Computed values

amorphous Al₂O₃ with fluorine, reconstructed, one impact of a neutral 35 eV Ar atom, at normal incidence onto a 0 K slab, aimed 0.1 Å from the highest Al, flight line 0.84 Å from F (1.3 Å above the top) and 0.10 Å from Al (at the top), depth below the top host atom, heights above it negative
functional: r2SCAN molecular dynamics
remark: one trajectory, not a mean; a learned potential made the glass
potential energy gained by the system at time 1 fs: -0.02 eV
potential energy gained by the system at time 6 fs: 0.12 eV
potential energy gained by the system at time 11 fs: 1.61 eV
potential energy gained by the system at time 16.1 fs: 7.54 eV
potential energy gained by the system at time 18.2 fs: 8.89 eV
potential energy gained by the system at time 22.9 fs: 4.95 eV

bromellite (BeO), Auᵢ, in the lowest-energy configuration along its migration path
functional: r²SCAN
remark: a rival form or path lies close; not checked against measurements
relaxation volume (charge state +1, electron reservoir at the VBM): 25.6 Å³
V_rel (q = +1, E_F = CBM): 33.5 Å³

cubic CdS (F4̄3m), Be_Cd
functional: DD-RSH-CAM
r_min(Be–S), charge state q = +2: 2.10 angstrom
distance of the Be atom from the lattice site, charge +2: 0.38 angstrom
r_min(Be–S), charge state q = 0: 2.20 angstrom
distance of the Be atom from the lattice site, charge 0: 0.02 angstrom

bare w-ZnO(101̄0), ordered monolayer of the carboxylic acid C12H24O2 (R-COOH → RCOO* + H*, R = undecyl, H* on a surface anion), molecular coverage 2.98 nm⁻², 1 per periodic cell
functional: rev-vdW-DF2
number of gauche defects in the tails: 0 per cell
mean number of surface anchoring bonds: 2 per molecule
mean O_ads–Zn_surf bond length: 2.01 angstrom

OH/NH-terminated β-Si₃N₄(0001) (6.0 OH/nm², 6.0 NH/nm²), etch step (*N)2(*NH)Si(OH) + H2O(g) + H2O(g) → (*N)2Si(OH)2···*NH2 + H2O(g) (H2O adding across the Si-N back bond (to *NH), with a second H2O as the proton's relay), supercell cross-section 1.50 nm²
functional: transition-state theory on HSE06-D3(BJ)//r2SCAN+rVV10
remark: r2SCAN+rVV10 missed its lab check on barriers; a higher saddle may lie on the way; the surface is metastable, as it has a lower form
log base 10 of the per-second reaction rate constant of the adsorbed species at 25 °C: -36.6
log base 10 of the per-second reaction rate constant of the adsorbed species at 250 °C: -16.0
log base 10 of the per-second reaction rate constant of the adsorbed species at 600 °C: -5.0

polar orthorhombic (Pca21) ZrO2 with Al on 12.5% of the cation sites and compensating vacancies on 3.12% of the O sites, with the dopants clustered on neighbouring sites, stress-free, Zr28Al4O62 cell, uniform polarization reversal with oxygen crossing the cation planes, through Pbcm
functional: GGA-PBEsol
remark: the same calculation in r2SCAN+rVV10 missed its lab check; real films switch at far lower fields
E_c,int from the path's maximum slope, forward direction: 14.2 MV/cm
theoretical intrinsic coercivity from the steepest slope of the polarization-reversal path, backward: 11.4 MV/cm

Pca2_1 Hf₀.₅Zr₀.₅O₂(001) ferroelectric capacitor with TaN(110) top and bottom electrodes in short circuit, 8 cation layers, ordered alloy, rock-salt TaN strained to match the film, abrupt interfaces, single domain, polarization referenced to cubic fluorite
functional: r2SCAN+rVV10
remark: this method missed its lab check; includes any change in the interface's bonding
n-type SBH difference between polarization states (away from minus toward the electrode): 0.80 eV
effective screening length λ: 0.079 angstrom

cubic Ta (Im3̄m), Ta vacancy at the ⟨100⟩ edge dislocation, slip vector ⟨100⟩ on (011), line sense along ⟨011⟩, one defect per 9.3 Å of dislocation length
functional: RPBE on PBEsol geometries
remark: the same calculation in r2SCAN missed its lab check
segregation energy to the dislocation, sign chosen so that positive means attraction: 2.43 eV

Sc-doped monoclinic HfO₂ (P21/c) with Sc on 6.25% of cation sites and charge-compensating vacancies on 1.56% of O sites, in-plane lattice fixed to the polar phase's (111) plane at -3% biaxial strain, most stable orientation of this phase, one Hf₃₀Sc₂O₆₃ special quasirandom structure
functional: r²SCAN
remark: not checked against measurements; the monoclinic phase is strongly distorted
total energy relative to the ferroelectric orthorhombic (Pca2_1) film: -28.6 meV per formula unit

vacancy-compensated Al-doped Hf₀.₅Zr₀.₅O₂ in the antipolar Pbca structure, 12.5% Al on cation sites, 3.12% V_O on O sites, in-plane lattice fixed to the polar phase's (111) plane at 0% biaxial strain, most stable orientation of this phase, one Hf₁₄Zr₁₄Al₄O₆₂ special quasirandom structure
functional: HSE06 on r2SCAN+rVV10 geometries
remark: not checked against measurements
calculated band gap (counting any defect levels): 5.4 eV

adsorbate-free Ir(111) surface, ordered monolayer of the phosphonic acid C6H7O3P (R-PO(OH)2 → RPO3H* + ½ H2, R = phenyl), molecular coverage 4.49 nm⁻², 2 per periodic cell
functional: r2SCAN+rVV10 on rev-vdW-DF2 geometries
remark: not checked against measurements; a thicker slab probably binds a little more strongly
monolayer formation energy per molecule from the uncoated substrate and the vapor (negative values favorable): -1.87 eV

one nickel atom adsorbed on a 1T-phase SnS₂ monolayer
functional: transition-state theory on PBEsol with r2SCAN+rVV10's prefactor
remark: the same calculation in r2SCAN+rVV10 missed its lab check on barriers
per-path rate constant for hopping in the lowest-barrier direction at 25 °C: 4.2e-12 s⁻¹
per-path rate constant for hopping in the lowest-barrier direction at 100 °C: 3.4e-07 s⁻¹
per-path rate constant for hopping in the lowest-barrier direction at 250 °C: 0.13 s⁻¹
per-path rate constant for hopping in the lowest-barrier direction at 400 °C: 170 s⁻¹

O interstitial in amorphous In-Zn-O (In:Zn = 1:1), at a site where it rests at charge 0 as a peroxide ion, with O bonded to Zn at 1.99 Å, Zn at 2.16 Å, In at 2.21 Å, and O bonded to Zn at 2.12 Å, Zn at 2.19 Å, In at 2.30 Å
functional: DD-PBE0
remark: a learned potential made the glass; not checked against measurements, and a related check on crystals missed; a single hole may be bound too weakly; one site in one model; includes a lasting rearrangement of the glass
charge-state transition level (0/-1) under the CBM: 0.62 eV
charge-state transition level (-1/-2) under the CBM: 1.31 eV
charge-state transition level (-1/-2) referenced to the VBM: 1.43 eV

cubic PtAl₂ (Fm3̄m), suspended 1.05 nm diameter [110]-oriented nanowire, 21 atoms/cell, cell formula Al₁₄Pt₇
functional: RPBE on rescaled r2SCAN geometries
remark: this method missed its lab check on elements' work functions; partly reconstructed from the ideal cut
electron work function: 4.13 eV

the aqueous cleavage of the Ge-Ge bond of GeH2(OH)-GeH3 (a cluster model of germanium) by OH⁻ with N(CH3)4⁺, 3 further explicit waters, etchant at 1 mol/L, its parts already together, associative path
functional: B3LYP-D4/C-PCM
remark: this method missed its lab check; ωB97M-V's barriers for Ge and SiGe are far above those from measured etch rates
Gibbs free energy increase at 25 °C between the two points that define the ωB97M-V barrier: 73.1 kJ mol⁻¹

amorphous oxide with a metal composition of In:Ga:Zn = 5:1:6, O atom (bonded to 2 In and 1 Zn at 1.93 to 2.13 Å), pristine structure from quench run 5
functional: HSE06 on r2SCAN geometries
remark: such values missed their lab check; a learned potential made the glass
¹⁷O quadrupolar coupling constant C_Q: 3.13 MHz

reactant complex of the gas-phase abstraction Rh(EtCp)(chd) + OH → Rh(cyclo[C(CH2CH2)CHCHCHCH])(chd) + H2O, doublet; chd: 1,3-cyclohexadiene
functional: ωB97X-D3(BJ)
r_C–H (bond cleaved in the reaction): 1.10 angstrom
Mayer bond order of the C–H bond broken in the reaction: 0.96
r(O–H) for the bond made in the reaction: 2.48 angstrom
Mayer bond order of the O–H bond formed in the reaction: 0.00

HfZrO4 (Pc), La on Zr's site next to a vacancy of O, polar orthorhombic phase, Hf and Zr in alternate (001) planes, charge +1, on the O site with 2 Zr at 2.04 to 2.16 Å and 1 Hf at 2.13 Å, atom: Zr with 7 O at 2.00 to 2.89 Å, 2.4 Å from the defect
functional: HSE06 ΔSCF on r2SCAN geometries
remark: such values missed their lab check, which had only other elements
ΔE_B(Zr 3d) relative to the perfect crystal: 0.19 eV

amorphous Ga-Zn-O with Ga:Zn = 2:1, O atom (bonded to 1 Ga and 3 Zn; to 1 Ga and 2 Zn without the defect; 2.82 Å from the defect) at an O vacancy holding one H (charge -1; as H on metal; the missing O was bonded to 3 Ga; nearest metals Ga at 1.5 Å, Ga at 1.7 Å, Ga at 2.1 Å, Zn at 3.6 Å and Ga at 3.6 Å)
functional: r²SCAN
remark: such values missed their lab check; a learned potential made the glass; metals trap two of the electrons
¹⁷O quadrupolar coupling constant C_Q: -3.03 MHz
EFG asymmetry parameter η: 0.78

C interstitial near the nitrided SiO₂/4H-SiC interface on the polar (0001) and (000-1) faces, 5.9 Å into the 4H-SiC from interface 1, the Si face, (0001), of 4H-SiC against nitrided SiO2, bonded to 1 C + 2 Si at charge +2, bonded to 1 C + 3 Si at charge -2
functional: r²SCAN
remark: one site in one model; its rebonding leaves an atom further out short of a bond; the same calculation in HSE06 missed its lab check
0/-1 trap level above the valence band edge of 4H-SiC: 2.12 eV
-1/-2 trap level above the valence band edge of 4H-SiC: 2.16 eV

amorphous oxide with a metal composition of In:Ga:Zn = 1:4:1, O atom (bonded to 1 In, 1 Ga and 1 Zn; 3.82 Å from the defect) at interstitial H (charge +1; as a hydroxyl; nearest metals Ga at 2.4 Å, In at 2.7 Å, Ga at 3.0 Å, Zn at 3.1 Å and Ga at 3.4 Å)
functional: LAK on r2SCAN geometries
remark: such values missed their lab check; a learned potential made the glass
¹⁷O quadrupolar coupling constant C_Q: 4.40 MHz

unfunctionalized RuAl(110), ordered monolayer of the thiol C2H6S (R-SH → RS* + ½ H2, R = ethyl)
functional: r2SCAN+rVV10 on rev-vdW-DF2 geometries
remark: not checked against measurements; r2SCAN+rVV10's magnetism here may be an artefact; a small difference, which magnifies errors
ΔE_rxn per additional molecule for a coverage change from 3.19 to 3.99 nm⁻² (exothermic if negative): -2.9 eV
ΔE_rxn per additional molecule for a coverage change from 3.99 to 5.32 nm⁻² (exothermic if negative): -1.7 eV

o-HfO₂ (Pca2₁), Al_Hf-Ti_Hf complex, charge 0, spin 1/2, about C1 symmetry, nucleus: Hf with 7 O at 2.05 to 2.29 Å, 3.57 Å from the atom with the most spin
functional: HSE
remark: a lower, rearranged state exists; the electron may be partly the host's own; the isotropic part lacks core polarization
smallest-magnitude principal value of the ¹⁷⁷Hf hyperfine tensor: -6.88 MHz
intermediate-magnitude principal value of the ¹⁷⁷Hf hyperfine tensor: -7.88 MHz
largest-magnitude principal value of the ¹⁷⁷Hf hyperfine tensor: -7.98 MHz

the aqueous conversion of [Sn(C2H3O2)(OH)4(H2O)]⁻ (octahedral, singlet, ligand bound by 1 carboxyl O) to [Sn(C2H3O2)(OH)4]⁻ (octahedral, singlet, ligand bound by 2 carboxyl O), balanced by liquid water; ligand, in any protonation state: acetate
functional: LC-ωPBE-D3(BJ)/SMD//B3LYP-D4 with no outer waters
remark: not checked against measurements
ΔG⦵ at 25 °C: -12.1 kJ mol⁻¹

Si(100)-(2×1), with one H on each dimer atom, etch step Br2(g) → Br (on a further Si) + Br (on a further Si), with the surface's Si-Si parted, and Si-H formed (the first reaction of Br2 near the Si-Si back bond of (*Si)SiBr3; once the site has reacted with 2 HBr), 1.18 nm² cell
functional: r2SCAN+rVV10
TS bond distance of the Br–Br bond cleaved in the reaction: 3.25 angstrom

short-circuited Cu(111)/wurtzite Al₀.₈₆B₀.₁₄N(0001)/Cu(111) capacitor, 8 cation layers thick, ordered alloy with minority cations in zigzag chains, fcc Cu strained to match the film, abrupt interfaces, single domain
functional: r2SCAN+rVV10
remark: not checked against measurements; the electrode is strained by up to 6.1%
film-center-to-bulk ratio of out-of-plane polarization: 99 %

rutile SnO2 (P42/mnm), Tc on Sn's site, charge 0, spin 3/2, about D2h symmetry, nucleus: Tc with 6 O at 2.02 to 2.03 Å, part of the defect and with the most spin
functional: PBEsol on HSE06 geometries
remark: not checked against measurements
C_Q(⁹⁹Tc): -13.7 MHz

C-type Dy2O3, Ni at the Dy position, on the 8a site with 6 O neighbours at a mean 2.28 Å
functional: HSE
remark: less sure for a partly filled d or f shell; the host's gap may be too narrow; this method missed its lab check
charge-state transition level (+1/0) referenced to the VBM: 1.15 eV
charge-state transition level (+1/0) under the CBM: 4.31 eV
charge-state transition level (0/-1) referenced to the VBM: 1.43 eV
charge-state transition level (0/-1) under the CBM: 4.03 eV
charge-state transition level (-1/-2) referenced to the VBM: 5.04 eV
charge-state transition level (-1/-2) under the CBM: 0.42 eV

hydroxylated anatase TiO2(001), with 4.7 terminal OH per nm², reacted acetone (turned into C3H7O2 (with OH from the slab, on Ti)), coverage 0.78 per nm²
functional: r2SCAN on r2SCAN+rVV10 geometries
remark: the real surface's full reconstruction is left out; other products may be lower
change in vacuum level on adsorption (after minus before): -0.32 eV

α-cristobalite SiO₂(101) with 4.9 Q³ silanols/nm², Si atom (in a molecule with no bond to the surface; bonded to N and 3 C) of intact adsorbed SiMe3(NH2), adsorbed at an areal density of 0.61/nm²
functional: PBEsol ΔSCF on r2SCAN+rVV10 geometries
remark: its lab check passed, but had no case like this
Si 2p3/2 core-level binding energy (CLBE, from the surface's pre-adsorption vacuum level, aligned to one measured peak): 106.10 eV
Si 2p3/2 BE shift from the substrate signal: -2.30 eV

amorphous Ga-Zn-O with Ga:Zn = 1:2, Ga atom (with a share of the trapped electrons; neighbours O at 1.84, 1.89 and 1.96 Å; nearest metal Zn at 2.52 Å; 1.59 Å from the defect) at an O vacancy holding one H (charge -1; as H on metal; the missing O was bonded to 1 Ga and 2 Zn; nearest metals Zn at 1.4 Å, Ga at 1.6 Å, Zn at 2.3 Å, Zn at 3.2 Å and Zn at 3.3 Å)
functional: HSE06 ΔSCF on r2SCAN geometries
remark: not checked against measurements; a learned potential made the glass; metals trap two of the electrons, and in HSE06 such forms are almost never as stable as charge +1; without the cell's charged background, about 0.2 eV higher per unit of positive charge
core-electron binding energy shift ΔCEBE of Ga 2p from the Ga mean in the defect-free film: -1.07 eV

wurtzite AlN (P63mc), Sb on N's site, charge +2, spin 1, about Cs symmetry, nucleus: N with 4 Al at 1.85 to 1.92 Å, 3.15 Å from the atom with the most spin, mean of 2 alike
functional: HSE
nitrogen-14 hyperfine interaction tensor eigenvalue closest to zero: 3.69 MHz
¹⁴N HFC principal value A_ii (second largest in magnitude): 3.71 MHz
largest-magnitude principal component of the nitrogen-14 hyperfine interaction: 11.5 MHz
part of the ¹⁴N hyperfine constant a_iso due to core-electron spin polarization: -2.50 MHz